First-principles data

phonons at Γ and the response to a field (r2SCAN+rVV10) predicts that Cu2MgGeTe4 in I-42m (temperature: 600, carriers: electrons, doping: 19) has a static dielectric constant εs (AMSET input) of 13.9 and an effective polar phonon frequency in energy units of 28 meV. phonons at Γ and the response to a field (r2SCAN) predicts that ordered MgSe0.2S0.8 in I4/mmm has a static dielectric constant εs (AMSET input) of 15.8 and an effective polar phonon frequency in energy units of 47 meV.